Calculated properties

Compound, System, Theory, Remark, Mean bond distance around Ti [Å], Ti-site ECoN, Mean bond distance around Zr [Å], Zr-site ECoN
anatase TiO2 with 2 Ti replaced by Zr in a supercell of 8 formula units, "space group P-1, single quasi-random configuration, relaxed stress-free cell", r2SCAN+rVV10, not checked against measurements, 1.952, 5.9, 2.067, 5.9